First-principles data

## CaLa2Ga3 (P4/mmm)
r2SCAN results
L*: 85
a* (CIELAB colour): -2
b* value: 5
chroma in the CIE L*a*b* colour space: 6

## BaZnMnF7 (P21/c)
r2SCAN+U results
Bader volume averaged over Ba sites: 23.5 Å3
Bader volume averaged over Zn sites: 8.6 Å3
Bader volume averaged over Mn sites: 7.6 Å3
Bader volume averaged over F sites: 13.3 Å3

## La2ZnSi3 (P-6m2)
r2SCAN results
imaginary part of the interband dielectric function at 3 eV: 12
imaginary part of the interband dielectric function at 5 eV: 9.3

## Zr6NiIr5 (Immm)
r2SCAN results
ρ × λ (worst axis): 19.2 ×10⁻¹⁶ Ω m²

## Cs3Nb2I9 (P63/mmc)
HSE06 results
calculated smallest direct band-gap energy Eg,dir: 1.45 eV

## AgBiO2 (C2/m)
r2SCAN results
elastic stiffness C11: 119 GPa
elastic stiffness C12: 25.8 GPa
elastic stiffness C13: 26.7 GPa
elastic stiffness C22: 101 GPa
elastic stiffness C23: 28.8 GPa
elastic stiffness C33: 59.3 GPa

## SnGe2Se3 (P21/m)
r2SCAN+rVV10 results
number of electrons in occupied 5s states per Sn atom: 1.8
centre of gravity of the occupied Sn 5s states with respect to the top of the valence band: -6.00 eV
number of electrons in occupied 5p states per Sn atom: 1.8
number of electrons in occupied 4s states per Ge atom: 1.8
centre of gravity of the occupied Ge 4s states with respect to the top of the valence band: -7.18 eV
number of electrons in occupied 4p states per Ge atom: 2.0

## Ni2AsSe2 (P63/mmc)
r2SCAN+rVV10 results
number of electrons in occupied 3d states per Ni atom: 8.7
centroid of the occupied Ni 3d PDOS (EF = 0): -2.50 eV
number of electrons in occupied 4s states per As atom: 1.7
centroid of the occupied As 4s PDOS (EF = 0): -11.75 eV
number of electrons in occupied 4p states per As atom: 3.5
centroid of the occupied As 4p PDOS (EF = 0): -4.53 eV